{"compound": "reactant complex of the gas-phase ligand exchange Cu(iPr-amd) + AlH(CH3)2 → CuH + Al(iPr-amd)(CH3)2", "system": "singlet; iPr-amd: N,N'-diisopropylacetamidinate", "method": "ωB97M-V//ωB97X-D3(BJ)", "remark": "not checked against measurements", "enthalpy at 298 K with respect to the infinitely separated reactants [kJ mol⁻¹]": -233.6}
{"compound": "W(CO)5···Si2H6 precursor complex on the gas-phase oxidative-addition pathway to W(SiH3)2(CO)5", "system": "singlet spin state", "method": "r2SCAN-D4//ωB97X-D3(BJ)", "remark": "not checked against measurements", "enthalpy at 298 K with respect to the infinitely separated reactants [kJ mol⁻¹]": -91.4}
{"compound": "reactant complex of the gas-phase ligand exchange Ru(EtCp)(dmpd) + AlH3 → RuH(EtCp) + AlH2(dmpd)", "system": "singlet; dmpd: 2,4-dimethylpentadienyl", "method": "PBE0-D3(BJ)//ωB97X-D3(BJ)", "remark": "not checked against measurements", "enthalpy at 298 K with respect to the infinitely separated reactants [kJ mol⁻¹]": -87.4}
{"compound": "reactant complex of the gas-phase protolysis MoH2Cp2 + HCOOH → MoH2(HCOO)Cp + CpH", "system": "singlet spin state", "method": "ωB97M-V//ωB97X-D3(BJ)", "remark": "not checked against measurements", "enthalpy at 298 K with respect to the infinitely separated reactants [kJ mol⁻¹]": -39.2}
{"compound": "reactant complex of the gas-phase abstraction MoHCp(CO)3 + OH → MoCp(CO)3 + H2O", "system": "multiplicity: doublet", "method": "PBE0-D3(BJ)//ωB97X-D3(BJ)", "remark": "not checked against measurements", "enthalpy at 298 K with respect to the infinitely separated reactants [kJ mol⁻¹]": -43.4}
{"compound": "reactant complex of the gas-phase abstraction Ru(C2H5)Cp(CO)2 + NH2 → Ru(C2H4)Cp(CO)2 + NH3", "system": "multiplicity: doublet", "method": "PW6B95-D3(BJ)//ωB97X-D3(BJ)", "remark": "not checked against measurements", "enthalpy at 298 K with respect to the infinitely separated reactants [kJ mol⁻¹]": -9.7}
{"compound": "reactant-side complex (gas-phase addition, WO2Cl2 + BH3 → WH(O)(BH2O)Cl2)", "system": "singlet spin state", "method": "PBE0-D3(BJ)//ωB97X-D3(BJ)", "remark": "not checked against measurements", "enthalpy at 298 K with respect to the infinitely separated reactants [kJ mol⁻¹]": -42.7}
{"compound": "entrance-channel complex of the gas-phase IrF6 + Al(CH3)3 → Ir(CH3)F5 + Al(CH3)2F exchange reaction", "system": "2S + 1 = 4", "method": "PW6B95-D3(BJ)//ωB97X-D3(BJ)", "remark": "not checked against measurements; strong spin-orbit coupling is left out", "enthalpy at 298 K with respect to the infinitely separated reactants [kJ mol⁻¹]": -206.2}
{"compound": "the reactant complex of the gas-phase insertion AlH(CH3)2 + SiH2 → AlH(SiH2CH3)(CH3)", "system": "singlet", "method": "r2SCAN-D4//ωB97X-D3(BJ)", "remark": "not checked against measurements", "enthalpy at 298 K with respect to the infinitely separated reactants [kJ mol⁻¹]": -204.6}
{"compound": "Pt(CH3)2···H2O precursor complex on the gas-phase oxidative-addition pathway to PtH(CH3)2(OH)", "system": "singlet spin state", "method": "PW6B95-D3(BJ)//ωB97X-D3(BJ)", "remark": "not checked against measurements", "enthalpy at 298 K with respect to the infinitely separated reactants [kJ mol⁻¹]": -44.7}
{"compound": "the reactant complex of the gas-phase ligand exchange Nb(CH3)3Cl2 + BH3 → NbH(CH3)3Cl + BH2Cl", "system": "singlet", "method": "PBE0-D3(BJ)//ωB97X-D3(BJ)", "remark": "not checked against measurements", "enthalpy at 298 K with respect to the infinitely separated reactants [kJ mol⁻¹]": -151.4}
{"compound": "RhCl(PF3)···HI precursor complex on the gas-phase oxidative-addition pathway to RhHClI(PF3)", "system": "multiplicity = 3", "method": "PBE0-D3(BJ)//ωB97X-D3(BJ)", "remark": "not checked against measurements", "enthalpy at 298 K with respect to the infinitely separated reactants [kJ mol⁻¹]": -54.4}
{"compound": "reactant complex of the gas-phase abstraction Al(CH3CH(CH3)O)(CH3)2 + CH3 → Al(CH3CH(CH3)O)(CH2)(CH3) + CH4", "system": "multiplicity: doublet", "method": "r2SCAN-D4//ωB97X-D3(BJ)", "remark": "not checked against measurements", "enthalpy at 298 K with respect to the infinitely separated reactants [kJ mol⁻¹]": -29.8}
{"compound": "the product complex of the gas-phase abstraction AlH(CH3)2 + NH2 → Al(CH3)2 + NH3", "system": "doublet", "method": "PBE0-D3(BJ)//ωB97X-D3(BJ)", "remark": "not checked against measurements", "enthalpy at 298 K with respect to the infinitely separated reactants [kJ mol⁻¹]": -185.9}
{"compound": "product complex of the gas-phase silylation Nb((CH3)3CN)(N(CH3)2)3 + SiH4 → Nb((CH3)3CN)(N(CH3)2)2(SiH3) + HN(CH3)2", "system": "singlet spin state", "method": "PBE0-D3(BJ)//ωB97X-D3(BJ)", "remark": "not checked against measurements", "enthalpy at 298 K with respect to the infinitely separated reactants [kJ mol⁻¹]": 0.5}
{"compound": "an intermediate of the gas-phase ligand exchange WF6 + Al(CH3)2Cl → WClF5 + Al(CH3)2F", "system": "singlet, with both the old and the new bonds", "method": "PW6B95-D3(BJ)//ωB97X-D3(BJ)", "remark": "not checked against measurements", "enthalpy at 298 K with respect to the infinitely separated reactants [kJ mol⁻¹]": -26.8}